DFT-r2SCAN gives Ga₃Al₂AsNP₃ (#20) a mixing energy relative to Ga₃Al₂N₂P₃ and Ga₃Al₂As₂P₃ in the I-4m2 structure of -21.09 meV/atom.